Crystal  Space group  Case  Theory  Remark  Result
CH3C(CH2)O(ads) → CH3C(CH)O(ads) + H(ads) on the Ru(0001) surface  -  -  harmonic transition-state theory on rev-vdW-DF2  this method missed its lab check on barriers  log10 of the forward rate coefficient in s⁻¹ at 200 °C 11.4; log10 of the forward rate coefficient in s⁻¹ at 300 °C 11.8; log10 of the forward rate coefficient in s⁻¹ at 400 °C 12.1; log10 kb (s⁻¹ per site, unit coverages) at 300 °C 7.2
antifluorite dirhodium phosphide  -  geometry optimized at the r²SCAN level  hybrid DFT (HSE06)  -  ⟨vF⟩ 10.8 ×10⁵ m/s
titanium tin carbide MAX phase  -  -  RPBE  not checked against measurements  ballistic-limit conductance per cross-sectional area, current crossing the (0001) plane 0.306 ×10¹⁵ S/m²; ballistic-limit conductance per cross-sectional area, current crossing the (10-10) plane 0.622 ×10¹⁵ S/m²; ballistic-limit conductance per cross-sectional area, current crossing the (11-20) plane 0.622 ×10¹⁵ S/m²; ballistic-limit conductance per cross-sectional area, current crossing the (10-11) plane 0.624 ×10¹⁵ S/m²; mean ballistic G/A, averaged over all planes 0.553 ×10¹⁵ S/m²
single N atom inserted into amorphous Ru50Ta50  -  in one cell, at the highest saddle of the easiest endless path, with nearby atoms Ta 2.01, Ru 2.02, Ta 2.03, Ta 2.31 Å away  DFT (r2SCAN)  a learned potential made the glass  Bader charge QB of nitrogen -1.51 e; estimated nitrogen partial volume v_N 6.3 Å^3; greatest distance moved by a host atom (one of the ruthenium atoms) 0.82 angstrom
F-terminated α-Al2O3(0001) (15.3 F/nm²)  -  reaction AlBr* + F* + HBr(g) → AlBr2* + HF(g) at a top Al atom (originally bonded to 3 O and 3 F), cell area 1.37 nm²  ωB97M-V//r²SCAN+rVV10  not checked against measurements; a state may be metastable  reaction energy for uptake of the ligand 1.67 eV
BN  F-43m  Cu on B's site  DD-RSH-CAM  -  minimum Cu–N interatomic distance in charge state -2 1.83 angstrom; off-center distance of the Cu dopant, charge state -2 0.01 angstrom
hydroxylated α-cristobalite SiO2(101) surface with a single-silanol density of 4.9 OH/nm²  -  etch step (*CH2)(*O)2SiF + H(g) → (*O)2SiF• + *CH3 (H• breaking the Si-C back bond, from the C side; CH2 in place of one of the site's O neighbours), cell area 1.63 nm²  r²SCAN+rVV10  the product probably lies well above its usual form  ΔZPE of reaction (separated reactants → product) 0.25 eV
layered hexagonal (held flat) GaN with Sc on 25% of the cation sites  -  clamped to the wurtzite phase's (0001) plane at +3% biaxial strain, one quasi-random Ga36Sc12N48 cell  DFT-PBEsol  not checked against measurements  relative energy with respect to the wurtzite film 219.6 meV per formula unit
gas-phase reaction SiH2I2 → SiHI2 + H  -  -  ωB97M-V//PBE0-D3(BJ)  -  bond dissociation enthalpy, ΔH_298 365.2 kJ mol⁻¹; ΔG_rxn at 298 K and 1 bar 328 kJ mol⁻¹; ΔG_rxn at 500 K and 1 bar 302 kJ mol⁻¹; ΔG_rxn at 700 K and 1 bar 276 kJ mol⁻¹
rutile TiO2–SiO2 with (100) superlattice ordering  -  2 and 1 cation planes in turn, stress-free, space group Pnnm, the ideal rutile cell's axes  DFT-PBEsol  the same calculation in r2SCAN+rVV10 missed its lab check; undoped rutile TiO2 comes out much too soft  a-axis soft-mode frequency 155 cm^-1; polar soft-mode frequency ωSM along b 179 cm^-1; frequency of the soft mode polarized along c 147 cm^-1; ratio of the soft-mode dielectric strength to the ionic permittivity along a 0.22; b-axis soft-mode contribution normalized to the b-axis ionic dielectric constant 0.17; c-axis soft-mode contribution normalized to the c-axis ionic dielectric constant 0.79
LiRh2Ge  #225  -  RPBE + Boltzmann transport with electron-phonon scattering  the same calculation in r2SCAN missed its lab check  intrinsic (phonon-limited) resistivity ρ at 295 K 3.93 μΩ-cm; phonon-limited electron mean free path at 295 K, calculated as ρλ divided by the phonon-limited resistivity 29.0 nm
CO2 adsorbed on Si-terminated ZrSi2(021) (axes c < a < b)  -  -  detailed balance with unit sticking on rev-vdW-DF2  this method missed its lab check on binding energies  log₁₀ of the desorption rate coefficient in s⁻¹ at 200 °C 8.4; log₁₀ of the desorption rate coefficient in s⁻¹ at 300 °C 9.8; log₁₀ of the desorption rate coefficient in s⁻¹ at 400 °C 10.8